Formula & System & Theory & Remark & Result \\
\hline
m-zirconia & Rh on the Zr site & r2SCAN & - & Bader charge on Rh for defect charge state q = +4 1.98 e; Bader charge on Rh for defect charge state q = +2 1.99 e; Bader charge on Rh for defect charge state q = +1 1.83 e; Bader charge on Rh for defect charge state q = 0 1.68 e; Bader charge on Rh for defect charge state q = -1 1.41 e; Bader charge on Rh for defect charge state q = -3 0.64 e \\
Rh(111) with an adatom & added Rh atom (originally bonded to 3 Rh) carrying 2 Cl and 1 PMe3, surface area of 1.55 nm² per cell & r2SCAN+rVV10 & a state may be metastable; its electronic state is in doubt; r2SCAN+rVV10's magnetism here may be an artefact & Bader charge on Rh 0.26 e; Σq_Bader over the ligands -0.47 e; outward atomic displacement of Rh 0.41 Å; minimum Rh-surface bond length 2.55 Å; number of bonds still linking the Rh atom to the surface 2 \\